compound & case & theory & remark & result \\
\hline
WI3 adsorbed on Si-terminated tetragonal WSi2(112) & - & RPBE//rev-vdW-DF2 & the same calculation in rev-vdW-DF2 missed its lab check & ΔE$_{ads}$ (negative for stable adsorption) -4.44 eV; formation energy relative to W(s), HI(g) and H$_{2}$(g) -3.05 eV \\
HCl adsorbed on bare tetragonal SrTiO3(001), SrO-ended & coverage 0.83 per nm², intact & RPBE-D3//r2SCAN+rVV10 & not checked against measurements; the real surface's reconstruction is left out; at best metastable, as a reacted form is lower in r2SCAN+rVV10 & binding energy to the surface (negative if bound) -0.22 eV \\
Cl(ads) on Mo(110) predosed with Cl to 8.9 atoms per nm² & supercell area of 1.12 nm² & r2SCAN+rVV10//rev-vdW-DF2 & the same calculation in rev-vdW-DF2 missed its lab check on clean surfaces & ΔE$_{ads}$ (negative for stable adsorption) -3.10 eV; adsorption energy difference from the bare surface (positive if weaker) 1.47 eV \\
Hf(NEtMe)4 adsorbed on bare InP(110) & molecular adsorption, coverage 0.68 nm⁻² & ωB97M-V//r2SCAN+rVV10 & the same calculation in r2SCAN+rVV10 missed its lab check & binding energy to the surface (negative if bound) -2.38 eV \\
B$_{2}$H$_{6}$ on the TiN(111) surface passivated by a complete layer of NH where the next N layer would be & molecular adsorption, coverage 1.08 nm⁻² & rev-vdW-DF2 & not checked against measurements; an idealized termination & binding energy to the surface (negative if bound) -0.28 eV \\
BCl$_{3}$ adsorbed on CH$_{3}$-terminated Si(111), with one CH$_{3}$ on each top Si atom & molecular adsorption, coverage 0.87 nm⁻² & r2SCAN+rVV10 & not checked against measurements & binding energy to the surface (negative if bound) -0.30 eV \\
YCp3 adsorbed on α-cristobalite SiO2(101) with 4.9 single silanols per nm² & molecular adsorption, coverage 0.61 nm⁻² & RPBE-D3//r2SCAN+rVV10 & the same calculation in r2SCAN+rVV10 missed its lab check & binding energy to the surface (negative if bound) -1.17 eV \\
ZnEt2 adsorbed on bare β-Si3N4(0001) & molecular adsorption, coverage 0.67 nm⁻² & HSE06-D3//r2SCAN+rVV10 & not checked against measurements; the surface is metastable, as it has a lower form; at best metastable, as a reacted form is lower in r2SCAN+rVV10 & binding energy to the surface (negative if bound) -0.75 eV \\
SiO adsorbed on the O-precovered (14.5 nm⁻²), Si-terminated (112) surface of tetragonal MoSi$_{2}$ & supercell area of 1.24 nm² & RPBE//rev-vdW-DF2 & the same calculation in rev-vdW-DF2 missed its lab check on clean surfaces; the surface itself rearranges; the layer rearranges into a higher form than its reference, and a lower one may exist; the layer has a lower arrangement that the search missed; may include a further rebuilding of the surface & ΔE$_{ads}$ (negative for stable adsorption) -0.59 eV; adsorption energy difference from the bare surface (positive if weaker) 1.39 eV \\
Ru(EtCp)2 adsorbed on a free monolayer of h-BN & molecular adsorption, coverage 0.74 nm⁻² & r2SCAN+rVV10 & not checked against measurements & binding energy to the surface (negative if bound) -0.69 eV \\
hexafluoroacetylacetone (enol) adsorbed on bare cubic TaN(100), distorted & molecular adsorption, coverage 0.65 nm⁻² & r2SCAN+rVV10 & this method missed its lab check; the thin slab distorts; the surface is metastable, as it has a lower form & binding energy to the surface (negative if bound) -4.28 eV \\
trisilylamine adsorbed on bare Cu2O(111) & molecular adsorption, coverage 0.81 nm⁻² & HSE06-D3//r2SCAN+rVV10 & not checked against measurements; partly dissociated, with a bond stretched by over 18%; the surface is metastable, as it has a lower form; at best metastable, as a reacted form is lower in r2SCAN+rVV10 & binding energy to the surface (negative if bound) -2.16 eV \\
CH$_{4}$ adsorbed on the clean α-Al$_{2}$O$_{3}$(0001) surface & molecular adsorption, coverage 0.73 nm⁻² & rev-vdW-DF2//r2SCAN+rVV10 & - & binding energy to the surface (negative if bound) -0.29 eV \\
SiH2Cl2 adsorbed on bare anatase TiO2(101) & coverage 0.86 per nm², intact & RPA@PBEsol//r2SCAN+rVV10 & not checked against measurements; at best metastable, as a reacted form is lower in r2SCAN+rVV10 & binding energy to the surface (negative if bound) -0.59 eV \\
Ta(110) with adsorbed OH and no other surface species or termination layer & molecular adsorption, coverage 0.81 nm⁻² & RPA@PBEsol//r2SCAN+rVV10 & not checked against measurements; at best metastable, as a reacted form is lower in r2SCAN+rVV10 & binding energy to the surface (negative if bound) -4.79 eV \\
HfCl$_{4}$ adsorbate on the (110) face of fluorinated rutile GeO$_{2}$, 5.6 terminal F/nm² and 5.6 bridging F/nm² & molecular adsorption, coverage 0.93 nm⁻² & r2SCAN+rVV10 & not checked against measurements; depends on the slab's thickness & binding energy to the surface (negative if bound) -0.57 eV \\